First-principles data

ZnAu$_2$Ag$_3$ (Cmmm); r²SCAN; bare Drude plasma energy: 8.36 eV; lowest principal unscreened plasma frequency: 8.20 eV; plasmonic quality factor −ε$_1$/ε$_2$ at 633 nm: 3.6; solar absorptance α$_s$ (opaque): 15 %; luminous transmittance T$_{lum}$ for a 10 nm thin film: 47 %; width of the photon-energy range with hyperbolic dispersion: 0.00 eV
InCu$_2$Mg$_6$ (Immm); r²SCAN; bare Drude plasma energy: 4.89 eV; lowest principal unscreened plasma frequency: 4.73 eV; lowest-energy plasmon: 11.28 eV; plasmonic quality factor −ε$_1$/ε$_2$ at 633 nm: 1.7; solar absorptance α$_s$ (opaque): 17 %; luminous transmittance T$_{lum}$ for a 10 nm thin film: 21 %